First-principles data

Within GGA-PBEsol, W2InSi3 in P4mm, No. 99 is found to have an elastic constant C33 of 285.4 GPa, an elastic constant C44 of 164.6 GPa, a Drude plasma energy (mean over directions) of 2.978 eV, a Drude plasma energy (in the basal plane) of 3.602 eV, a Drude plasma energy (along c) of 0.807 eV and a resistivity times mean free path, ρλ (mean over directions) of 21.49 10⁻¹⁶ Ω m².